crystal  space group  theory  result
NbSe  P-6m2  DFT (PBE)  density 7.94 g/cm³; energy above competing phases 217 meV/atom; cohesive energy 5.37 eV/atom; states at Fermi level 0.73 per eV per atom
tetragonal K3Ba2Sb3  I-42m  r²SCAN+rVV10  density 3.87 g/cm³; energy above competing phases 36 meV/atom; cohesive energy 2.83 eV/atom